wurtzite AlN (P63mc), interstitial Co, charge +1, 2 unpaired electrons
functional: PBEsol
distance from Co to N (the 3 nearest N): 2.04 Å
stretching force constant between Co and N (the 3 nearest N): 7.1 eV/Å²
distance from Co to Al (the 3 nearest Al): 2.23 Å
stretching force constant between Co and Al (the 3 nearest Al): 8.8 eV/Å²
distance from Co to N (the 4th to 6th nearest N): 2.37 Å
stretching force constant between Co and N (the 4th to 6th nearest N): 0.2 eV/Å²